Calculated properties

With MACE-MPA-0 (machine-learned potential), we obtain for monoclinic AlBGa₄N₄Sb₂ (Cm) a formation energy of -0.10 eV per atom.

Calculations on a neutral Si interstitial in Si7C5Ge2 (Imm2) (28-atom cell) with HSE06 yield a density of states within about 0.4 eV of the Fermi level of 0.094 states/eV per atom.

Calculations on Cd at the Ag position (Cd_{Ag}) (next to 8 Ag and 4 Au) in orthorhombic Ag₂Au (Fddd) (1 in every 16 substituted) with LDA yield a density of states within about 0.4 eV of the Fermi level of 0.280 states/eV per atom.

Calculations on the monoclinic germanium ditelluride (001) surface (C2/c) (20.1 Å thick film) with HSE12s (remark: doubtful: this k-mesh is coarse for a metal) yield an ionization energy of 5.72 eV.

Calculations on Pd at the S position (Pd_{S}) in rhombohedral gallium(II) sulfide (R3̄m) (1 in every 14 substituted) with rVV10 yield a substitution energy of 1.88 eV.

With HSE06, we obtain for tetragonal Cu₂S₄SiSr (I4̄2m) a formation energy of -1.05 eV per atom.

Calculations on the orthorhombic MgScZr₂ (110) surface (Pmm2) (5.1 Å thick film) with LDA (remark: doubtful: it includes the strain energy of another functional's geometry) yield a surface energy of 1.32 J/m².

Calculations on the orthorhombic Fr₂S₂Te (110) surface (Cmc2₁) (19.2 Å thick film) with r²SCAN yield an electron affinity of 1.98 eV.

With PBEsol, we obtain for Fr2Ni3Te4 (Fmmm) a formation energy of -0.42 eV per atom.

Calculations on In at the Sn position (In_{Sn}) in tetragonal ordered Sn₀.₂Ge₀.₈ (I4₁/a) (1 in every 6 substituted) with LDA+SOC yield a density of states within about 0.4 eV of the Fermi level of 0.153 states/eV per atom.

Calculations on a neutral V vacancy in ScZnVO4 (Imma) (28-atom cell) with HSE06 (remark: doubtful: differences from other cells or methods may come from unequal k-meshes, smearings or other settings) yield a largest spin moment on one atom of 0.884 μB.

With r²SCAN, we obtain for the rhombohedral Ge₄NiPd₂ (112̄0) surface (R3̄m) (7.7 Å thick film) a work function of 4.68 eV.